Calculated properties

compound & symmetry & case & measured & theory & remark & result \\
\hline
rutile TiO2 & P42/mnm, tetragonal & - & a = 4.59 Å (tP6), density 4.26 g/cm³ (rutile, specific gravity) & r2SCAN meta-GGA & - & a 4.602 angstrom; unit cell dimension c 2.961 angstrom; mass per unit volume 4.230 g/cm3; mean nearest-neighbour distance 1.952 angstrom; shortest nearest-neighbor distance 1.952 angstrom \\
CdCu2SiS2Se2 & Fmm2, orthorhombic & chlorine atom occupying a selenium lattice site (Cl_Se), 1 in 8 & - & r2SCAN meta-GGA & - & ΔE_sub 1.25 eV \\
MoTi4Zr2N7(100) surface & C2/m, monoclinic & 9.6 Å film & - & MS0 & - & density of electronic states g(E) within roughly 0.2 eV on either side of the Fermi level 0.463 states/eV per atom \\
AlZnCuSc & F-43m, cubic & yttrium atom occupying a scandium lattice site (Y_Sc), 1 in 8 & - & DFT (PBEsol) & - & ΔE_sub 0.23 eV \\
NiPd2F8(100) surface & C2/m, monoclinic & 13.4 Å film & - & WC & not the ground state & workfunction 6.78 eV \\
MgS2(110) surface & Pa-3, cubic & 8.6 Å film & - & TM & - & ionisation energy 5.37 eV \\
Ta2ScSr3O9 & P-3m1, trigonal & - & - & HISS & - & density of electronic states g(E) within roughly 0.4 eV on either side of the Fermi level 0.178 states/eV per atom \\
TiO & P-62m & Cr substituting for Ti (3-fold site), 1 in 18 & - & HSE06 hybrid DFT & - & density of electronic states g(E) within roughly 0.4 eV on either side of the Fermi level 0.096 states/eV per atom; spin polarization near the Fermi level 20.01 %; net magnetic moment of the simulation cell (spin only) 2.108 μB \\
Ni4Zr3Si4 & Immm, orthorhombic & - & - & SG4 & - & calculated band gap 0.00 eV \\
Pt2IrRuLa8 & P2/m, monoclinic & gold atom occupying a platinum lattice site (Au_Pt), 1 in 8 & - & vdW-DF2 & - & density of electronic states g(E) within roughly 0.4 eV on either side of the Fermi level 1.084 states/eV per atom \\
In8RhSc2 & P4/mmm, tetragonal & neutral vacant indium site (Va_In) (site 1 of 3), 33-atom cell, from the pure elements & - & BLYP & doubtful: it includes the strain energy of another functional's geometry & ΔEf -0.48 eV \\
orthorhombic LuFeO3 & Pnma & - & optical gap 2.06 eV (orthorhombic perovskite, powder, UV-visible absorbance) & r2SCAN meta-GGA & - & calculated band gap 0.23 eV \\
PtCaGe & P213, cubic & - & - & SevenNet-l3i5 (machine-learned potential) & - & enthalpy of formation -0.87 eV atom⁻¹ \\
CuAu3Mg2(010) surface & Cmmm, orthorhombic & 13.4 Å film & - & MS-B86bl & doubtful: it includes the strain energy of another functional's geometry & specific surface energy 0.95 J m-2 \\
B2 PdMn & - & platinum atom occupying a palladium lattice site (Pt_Pd), 1 in 16 & - & HSE03 & - & density of electronic states g(E) within roughly 0.4 eV on either side of the Fermi level 0.373 states/eV per atom; net magnetic moment of the simulation cell (spin only) 0.000 μB; maximum atom-resolved spin moment 4.402 μB \\
Hf2S3Se & P3m1 & neutral H interstitial, 24-atom cell & - & SG4 & - & calculated energy separation between the highest filled and lowest empty states 0.000 eV \\